formula & case & method & remark & mean length of the bonds involved in the stretch [Å] & longitudinal Cartesian force constant between the bonded atoms [eV/Å²] \\
\hline
α-cristobalite SiO2(101) with a single-silanol density of 4.9 nm⁻² & band of the Mo-Cl stretch of Cl bonded to Mo (one mode per cell) at the reacting site after the step O-MoCl3(OH)* + H2O → O-MoCl2(OH)2* + HCl (earlier: MoCl5 binds at O-H and loses Cl as HCl, then H2O replaces the grafted group's Cl with OH, releasing HCl), simulation cell of 1.6 nm² & r2SCAN+rVV10 & the product may have lower forms & 2.272 & 14.0 \\